Simulation summary

[HSE06] PdAuSn2 (space group P-3m1): density of states within about 0.2 eV of the Fermi level = 0.284 states/eV per atom